First-principles data

Compound & Space group & Theory & E$_f$ [eV per atom] \\
\hline
Al$_2$Se$_2$Te & I4$_1$md, #109 & r2SCAN meta-GGA & -0.9 \\